First-principles data

According to r²SCAN+rVV10, La5AsTe5 in C2/m has a Drude plasma frequency of 2.87 eV, a root-mean-square Fermi velocity of 5.41 ×10⁵ m/s, a ρ·λ of 33.2 ×10⁻¹⁶ Ω m², a minimum plasma frequency of 2.50 eV, a highest plasma frequency ωp in any direction of 3.23 eV and a ρλ along the most favorable axis of 27.3 ×10⁻¹⁶ Ω m². According to r²SCAN+rVV10, LaSnTe in P4/nmm, No. 129 has a Drude plasma frequency of 4.54 eV, a root-mean-square Fermi velocity of 6.20 ×10⁵ m/s, a ρ·λ of 18.2 ×10⁻¹⁶ Ω m², a minimum plasma frequency of 2.28 eV, a highest plasma frequency ωp in any direction of 5.33 eV and a ρλ along the most favorable axis of 14.3 ×10⁻¹⁶ Ω m². According to r2SCAN, BaNiGa6 in P4/mmm has a Drude plasma frequency of 5.10 eV, a root-mean-square Fermi velocity of 8.59 ×10⁵ m/s, a ρ·λ of 16.7 ×10⁻¹⁶ Ω m², a minimum plasma frequency of 3.38 eV, a highest plasma frequency ωp in any direction of 5.77 eV and a ρλ along the most favorable axis of 13.2 ×10⁻¹⁶ Ω m². According to r2SCAN, Ba2Pt4AgGe3 in P-4m2, No. 115 has a Drude plasma frequency of 4.09 eV, a root-mean-square Fermi velocity of 5.24 ×10⁵ m/s, a ρ·λ of 16.0 ×10⁻¹⁶ Ω m², a minimum plasma frequency of 2.96 eV, a highest plasma frequency ωp in any direction of 4.55 eV and a ρλ along the most favorable axis of 12.8 ×10⁻¹⁶ Ω m². At the r2SCAN level, Mn2Ni9Bi in P4/mmm, No. 123 shows a Drude plasma frequency of 4.28 eV, a root-mean-square Fermi velocity of 4.02 ×10⁵ m/s, a ρ·λ of 14.0 ×10⁻¹⁶ Ω m², a minimum plasma frequency of 4.05 eV, a highest plasma frequency ωp in any direction of 4.39 eV and a ρλ along the most favorable axis of 12.7 ×10⁻¹⁶ Ω m². At the r2SCAN level, FeIr5 in Cmmm, No. 65 shows a Drude plasma frequency of 4.49 eV, a root-mean-square Fermi velocity of 3.71 ×10⁵ m/s, a ρ·λ of 10.2 ×10⁻¹⁶ Ω m², a minimum plasma frequency of 3.98 eV, a highest plasma frequency ωp in any direction of 4.94 eV and a ρλ along the most favorable axis of 8.17 ×10⁻¹⁶ Ω m². According to r²SCAN+rVV10, CeAg3Br2Cl6 in C2/m, No. 12 has a Drude plasma frequency of 1.26 eV, a root-mean-square Fermi velocity of 1.60 ×10⁵ m/s, a ρ·λ of 53.5 ×10⁻¹⁶ Ω m², a minimum plasma frequency of 1.04 eV, a highest plasma frequency ωp in any direction of 1.54 eV and a ρλ along the most favorable axis of 39.3 ×10⁻¹⁶ Ω m². According to r2SCAN, MgFe4B4 in P42/n has a Drude plasma frequency of 0.53 eV, a root-mean-square Fermi velocity of 0.90 ×10⁵ m/s, a ρ·λ of 175 ×10⁻¹⁶ Ω m², a minimum plasma frequency of 0.48 eV, a highest plasma frequency ωp in any direction of 0.56 eV and a ρλ along the most favorable axis of 161 ×10⁻¹⁶ Ω m². According to r2SCAN, Zr4RuCu3 in P4/mmm, No. 123 has a Drude plasma frequency of 3.91 eV, a root-mean-square Fermi velocity of 3.26 ×10⁵ m/s, a ρ·λ of 11.5 ×10⁻¹⁶ Ω m², a minimum plasma frequency of 3.83 eV, a highest plasma frequency ωp in any direction of 4.07 eV and a ρλ along the most favorable axis of 11.0 ×10⁻¹⁶ Ω m². According to r2SCAN, La2MgGa3 in Fmmm, No. 69 has a Drude plasma frequency of 2.56 eV, a root-mean-square Fermi velocity of 3.17 ×10⁵ m/s, a ρ·λ of 26.6 ×10⁻¹⁶ Ω m², a minimum plasma frequency of 2.40 eV, a highest plasma frequency ωp in any direction of 2.82 eV and a ρλ along the most favorable axis of 23.6 ×10⁻¹⁶ Ω m². According to r2SCAN, Sc2NbN3 in Pnma, No. 62 has a Drude plasma frequency of 5.28 eV, a root-mean-square Fermi velocity of 6.73 ×10⁵ m/s, a ρ·λ of 12.4 ×10⁻¹⁶ Ω m², a minimum plasma frequency of 3.84 eV, a highest plasma frequency ωp in any direction of 6.32 eV and a ρλ along the most favorable axis of 9.24 ×10⁻¹⁶ Ω m². At the r²SCAN+rVV10 level, AuH3SI3 in Pc, No. 7 shows a Drude plasma frequency of 2.75 eV, a root-mean-square Fermi velocity of 10.2 ×10⁵ m/s, a ρ·λ of 66.6 ×10⁻¹⁶ Ω m², a minimum plasma frequency of 0.49 eV, a highest plasma frequency ωp in any direction of 4.71 eV and a ρλ along the most favorable axis of 22.8 ×10⁻¹⁶ Ω m². At the r2SCAN level, Sr2Mn12P7 in P-6, No. 174 shows a Drude plasma frequency of 1.01 eV, a root-mean-square Fermi velocity of 1.03 ×10⁵ m/s, a ρ·λ of 55.8 ×10⁻¹⁶ Ω m², a minimum plasma frequency of 0.95 eV, a highest plasma frequency ωp in any direction of 1.12 eV and a ρλ along the most favorable axis of 49.8 ×10⁻¹⁶ Ω m². At the r2SCAN level, La3Ir7Ge2 in R-3m shows a Drude plasma frequency of 2.48 eV, a root-mean-square Fermi velocity of 2.50 ×10⁵ m/s, a ρ·λ of 21.4 ×10⁻¹⁶ Ω m², a minimum plasma frequency of 2.37 eV, a highest plasma frequency ωp in any direction of 2.71 eV and a ρλ along the most favorable axis of 19.8 ×10⁻¹⁶ Ω m². According to r2SCAN, NbIr8 in I4/mmm, No. 139 has a Drude plasma frequency of 5.63 eV, a root-mean-square Fermi velocity of 4.86 ×10⁵ m/s, a ρ·λ of 8.54 ×10⁻¹⁶ Ω m², a minimum plasma frequency of 5.28 eV, a highest plasma frequency ωp in any direction of 6.29 eV and a ρλ along the most favorable axis of 6.77 ×10⁻¹⁶ Ω m². According to r2SCAN, Mo2IrPt in Pmmm, No. 47 has a Drude plasma frequency of 6.13 eV, a root-mean-square Fermi velocity of 5.65 ×10⁵ m/s, a ρ·λ of 8.64 ×10⁻¹⁶ Ω m², a minimum plasma frequency of 5.07 eV, a highest plasma frequency ωp in any direction of 7.20 eV and a ρλ along the most favorable axis of 6.50 ×10⁻¹⁶ Ω m².